Simulation summary

compound; case; functional; remark; optical permittivity along a; optical permittivity along b; optical permittivity along c
rocksalt MgO with 4 Mg replaced by Ba in a supercell of 16 formula units; one special quasirandom structure, stress-free, space group P1, pseudo-cubic axes ordered a ≤ b ≤ c; PBEsol on r2SCAN+rVV10 geometries; "this method missed its lab check; the rock-salt cell is probably only metastable; the rock-salt cell is partly reconstructed"; 3.73; 3.84; 3.72
(Al + Mo)-doped rutile TiO2 (8-f.u. cell, Ti sites substituted with 2 Al and 1 Mo); zero-stress geometry, most favorable configuration found, SG Imm2, directions from the ideal rutile cell, a ≤ b; PBEsol; the same calculation in PBEsol on the r2SCAN+rVV10 structure missed its lab check; 6.02; 6.02; 6.87
RP Ba2SnO4; I4/mmm, fully optimized at zero pressure, axes referred to the Ruddlesden-Popper aristotype, a ≤ b; PBEsol on r2SCAN+rVV10 geometries; this method missed its lab check; 4.35; 4.35; 4.47
rock-salt MgO with 4 Be for Mg in 16 formula units; one quasi-random cell, (001) film at -2% biaxial strain, space group P1, pseudocubic axes a ≤ b; PBEsol; the same calculation in PBEsol on the r2SCAN+rVV10 structure missed its lab check; 3.17; 3.18; 3.21
Ruddlesden-Popper Sr2TiO4 with 4 Pb for Sr in 4 formula units; lowest arrangement found, stress-free, space group P21/m, the ideal Ruddlesden-Popper cell's axes a ≤ b; PBEsol on r2SCAN+rVV10 geometries; this method missed its lab check; 6.45; 5.92; 5.77
perovskite polymorph of LaLuO3; (001) epitaxial film at a biaxial misfit strain of +3%, P21/m phase, pseudocubic axes chosen so that a ≤ b; PBEsol; the same calculation in PBEsol on the r2SCAN+rVV10 structure missed its lab check; 4.70; 4.48; 4.65
oxygen-deficient Mg-doped rutile TiO2 (1 Ti-site Mg and 1 O vacancy in 8 f.u.); film orientation: (001), biaxial strain: +2%, space group: Cm, configuration: lowest in energy found, axes: ideal rutile cell with a ≤ b; LDA; the same calculation in PBEsol on the r2SCAN+rVV10 structure missed its lab check; 5.90; 5.90; 6.86
perovskite SrTiO3 with 1 Ge for Ti in 4 formula units; stress-free, space group P4/m, pseudocubic axes a ≤ b ≤ c; PBEsol; the same calculation in PBEsol on the r2SCAN+rVV10 structure missed its lab check; 5.74; 5.74; 5.73